r2SCAN+rVV10 gives the (110) surface of YSc2O4 (Cmmm) a workfunction of 2.36 eV.